Simulation summary

formula  system  method  remark  thermodynamically stable charge state across the entire band gap of Si [e]
substitutional Sn_Si near the interface of Si4O5N2 with an Si(001) substrate  interface 2, depth 1.2 Å into a-Si4O5N2, CN(N) = 1, CN(O) = 3  DFT-HSE06  one site in one model; shallow levels aren't counted; includes a wider rearrangement of the stack  0.00
H interstitial near the Si(001) interface with Al2O3  6.3 Å into the amorphous Al2O3 from interface 1, the upper (001) face of Si against Al2O3, bonded to 1 O at charge +1, bonded to 2 Al at charge -1  DFT-HSE06  one site in one model; shallow levels aren't counted; includes a wider rearrangement of the stack  1
antimony replacing a dangling-bond silicon atom back-bonded to three silicon atoms close to the Si(001)–HfO2 interface  interface 1 (HfO2 on the upper Si(001) face), 0.6 Å into the Si  DFT-r2SCAN  one site in one model; shallow levels aren't counted  0.00
Si dangling bond (backed by three O) with added O near the interface of nitrided SiO2 on Si(001)  a-SiO2 side of interface 1, d = 5.9 Å  DFT-r2SCAN  one site in one model; shallow levels aren't counted; a lower structure may be missing; the passivant also bonds to other atoms  -1